Computed values

Rb2KAcCl6 (Fm-3m) by r2SCAN+rVV10 -> computed bandgap energy 5.2 eV
Heusler Co2TiSn by HSE06 -> computed bandgap energy 0.0 eV